Computed values

Calculations on AgCu5AlSn in R3m with PBE+D3(BJ) yield a N(E) within ~0.2 eV of E_F of 0.252 states/eV per atom.
Calculations on TaCuS2 in P63mc with PBE yield a N(E) within ~0.2 eV of E_F of 0.041 states/eV per atom.
With rVV10, we obtain for a two-dimensional crystal of BrSbTa a N(E) within ~0.2 eV of E_F of 0.604 states/eV per atom.
Calculations on orthorhombic GeMoSi3Ta in Amm2 (+1.5% biaxial strain in the (001) plane) with RPBE yield a N(E) within ~0.2 eV of E_F of 0.267 states/eV per atom.
With PBEsol, we obtain for orthorhombic Ni-Cu-Sn compound Ni3Cu3Sn2 in Pmm2 a N(E) within ~0.2 eV of E_F of 0.545 states/eV per atom.
With PBE, we obtain for cubic V-Mn compound VMn in Pm-3m a N(E) within ~0.2 eV of E_F of 0.376 states/eV per atom and a Fermi-surface average of v_F of 4.766 10⁵ m/s.
With PBEsol, we obtain for monoclinic Pt-Ni compound PtNi7 in C2/m a N(E) within ~0.2 eV of E_F of 1.571 states/eV per atom, an electron spin polarization in an energy window around E_F of -75.33 % and a max. atomic spin moment m_s of 0.733 μ_B.
With r2SCAN, we obtain for orthorhombic Ru-Ni compound Ru7Ni3 in Amm2 (+1.6% biaxial strain in the (100) plane) a N(E) within ~0.2 eV of E_F of 1.102 states/eV per atom, a strain energy of 11.34 meV/atom and a mean in-plane stress σ_∥ (positive = tensile) of 8.738 GPa.
Calculations on PtPdSi in F-43m (+1.5% biaxial strain in the (001) plane) with PBEsol yield a N(E) within ~0.2 eV of E_F of 0.410 states/eV per atom, a Fermi-surface average of v_F of 7.149 10⁵ m/s and a mean in-plane stress σ_∥ (positive = tensile) of 2.880 GPa.
Calculations on tetragonal barium zirconium tantalum oxide (Ba2ZrTaO6) in P4/mmm (+2% uniaxial strain along [100]) with PBE yield a N(E) within ~0.2 eV of E_F of 0.203 states/eV per atom, a strain energy of 4.296 meV/atom and a tension-positive uniaxial stress of 4.780 GPa.
With PBE, we obtain for monoclinic palladium nickel silicide (PdNi3Si4) in Pm (+3% biaxial strain in the (001) plane, other dimensions held) a N(E) within ~0.2 eV of E_F of 0.274 states/eV per atom.
With PBEsol, we obtain for orthorhombic Th-Al compound ThAl in Cmcm a N(E) within ~0.2 eV of E_F of 1.010 states/eV per atom, a Fermi-surface average of v_F of 3.500 10⁵ m/s, a shear modulus (VRH average) of 33.98 GPa, a Young's modulus (Voigt–Reuss–Hill average) of 88.49 GPa, a Poisson's ratio from the Hill-averaged bulk and shear moduli of 0.302 and a longitudinal sound velocity v_l (polycrystalline) of 3.795 km s⁻¹.
Calculations on monoclinic Co-Pd compound Co5Pd3 in Pm (+1% biaxial strain in the (100) plane, other dimensions held) with PBEsol yield a N(E) within ~0.2 eV of E_F of 0.908 states/eV per atom, an electron spin polarization in an energy window around E_F of -64.05 %, a max. atomic spin moment m_s of 1.840 μ_B, a strain energy of 3.664 meV/atom and a mean in-plane stress σ_∥ (positive = tensile) of 4.759 GPa.
With PBEsol, we obtain for orthorhombic CCr3N4Ta2 in Amm2 a N(E) within ~0.2 eV of E_F of 0.451 states/eV per atom, an electron spin polarization in an energy window around E_F of 0.48 % and a max. atomic spin moment m_s of 0.221 μ_B.
Calculations on hexagonal Li-Mg-Sn compound LiMgSn in P63/mmc with PBE+rVV10L yield a N(E) within ~0.2 eV of E_F of 0.420 states/eV per atom.
Calculations on trigonal CMo2N3Ru2 in P3m1 with LDA yield a N(E) within ~0.2 eV of E_F of 0.832 states/eV per atom.
With revPBE, we obtain for cubic potassium silver tungsten chloride (KAgWCl6) in F-43m a N(E) within ~0.2 eV of E_F of 0.843 states/eV per atom.
With PBEsol, we obtain for orthorhombic ordered Sr0.5Ca0.5RuO3 in Imm2 (+1% uniaxial strain along [100]) a N(E) within ~0.2 eV of E_F of 0.559 states/eV per atom, an electron spin polarization in an energy window around E_F of -22.02 %, a max. atomic spin moment m_s of 1.213 μ_B, a strain energy of 0.631 meV/atom and a tension-positive uniaxial stress of 1.849 GPa.
With PBEsol, we obtain for tetragonal BiCuOTe in P4/nmm (+1% biaxial strain in the (001) plane) (remark: doubtful) a N(E) within ~0.2 eV of E_F of 0.106 states/eV per atom.
Calculations on trigonal gold bismuth selenide (AuBiSe2) in P3m1 with PBE yield a N(E) within ~0.2 eV of E_F of 0.252 states/eV per atom and a Fermi-surface average of v_F of 4.021 10⁵ m/s.
Calculations on rhombohedral ordered HfGe0.5Sn0.5 in R3m with PBEsol yield a N(E) within ~0.2 eV of E_F of 0.594 states/eV per atom and a Fermi-surface average of v_F of 2.748 10⁵ m/s.
Calculations on TiWO5 in Amm2 (+4.5% shear strain between [100] and [010]) with PBE yield a N(E) within ~0.2 eV of E_F of 0.089 states/eV per atom.
With optB86b-vdW, we obtain for B2 TaRu in Pm-3m a N(E) within ~0.2 eV of E_F of 1.528 states/eV per atom and a Fermi-surface average of v_F of 3.408 10⁵ m/s.
With revTPSS, we obtain for Co2Pd2Ni in R3m a N(E) within ~0.2 eV of E_F of 1.109 states/eV per atom, an electron spin polarization in an energy window around E_F of -61.78 % and a max. atomic spin moment m_s of 1.814 μ_B.
With LDA, we obtain for trigonal iron ditelluride in P-3m1 (remark: not the ground state) a N(E) within ~0.2 eV of E_F of 1.167 states/eV per atom, a Fermi-surface average of v_F of 2.467 10⁵ m/s, an electron spin polarization in an energy window around E_F of -64.33 % and a max. atomic spin moment m_s of 1.169 μ_B.
Calculations on B2 AuZn (at 10 GPa) with r2SCAN yield a N(E) within ~0.2 eV of E_F of 0.216 states/eV per atom and a Fermi-surface average of v_F of 16.03 10⁵ m/s.
Calculations on tetragonal Al-In-Mn-Ni compound AlInMnNi in P4/mmm (+2% biaxial strain in the (001) plane) with LDA yield a N(E) within ~0.2 eV of E_F of 0.552 states/eV per atom, an electron spin polarization in an energy window around E_F of -9.12 %, a max. atomic spin moment m_s of 2.294 μ_B, a strain energy of 5.484 meV/atom and a mean in-plane stress σ_∥ (positive = tensile) of 3.063 GPa.
With r2SCAN, we obtain for monoclinic manganese iron boride (MnFe3B4) in Pm (+2% biaxial strain in the (001) plane, other dimensions held) a N(E) within ~0.2 eV of E_F of 0.515 states/eV per atom, an electron spin polarization in an energy window around E_F of -17.95 % and a max. atomic spin moment m_s of 2.505 μ_B.
Calculations on trigonal MoSSeTi in P3m1 (+1.5% uniaxial strain along [11-20], other dimensions held) with LDA yield a N(E) within ~0.2 eV of E_F of 0.688 states/eV per atom, a Fermi-surface average of v_F of 3.801 10⁵ m/s, a strain energy of 2.709 meV/atom and a tension-positive uniaxial stress of 3.704 GPa.
Calculations on cubic manganese cobalt sulfide (MnCoS) in F-43m with PBEsol yield a N(E) within ~0.2 eV of E_F of 0.626 states/eV per atom, a Fermi-surface average of v_F of 2.461 10⁵ m/s, an electron spin polarization in an energy window around E_F of 99.45 %, a shear modulus (VRH average) of 19.08 GPa, a Young's modulus (Voigt–Reuss–Hill average) of 55.08 GPa and an elastic stiffness constant C11 of 192.1 GPa.
With r2SCAN, we obtain for A15 trichromium silicide a N(E) within ~0.2 eV of E_F of 0.649 states/eV per atom.
Calculations on orthorhombic vanadium niobium phosphide (VNb3P4) in Pmm2 with PBE (remark: doubtful) yield a N(E) within ~0.2 eV of E_F of 0.283 states/eV per atom.